| Formula | Space group | System | Theory | E<sub>surf</sub> [J/m^2] |
|---|---|---|---|---|
| TiV3Al2C2 | P3m1 | (11-20) surface, 4.4 Å film | PBEsol | 2.9 |